Computed values

K2Sb4O11 in C2/m, 121Sb Mössbauer spectrum / r²SCAN / mean isomer shift δ with respect to InSb 8.11 mm/s